{"compound": "Rb2HfS3", "space_group": "Pnma", "system": "(010) surface", "method": "DD-RSH-CAM, as a correction to r2SCAN", "DD-RSH-CAM ionization potential [eV]": 5.11, "electron affinity χ calculated with DD-RSH-CAM [eV]": 1.04}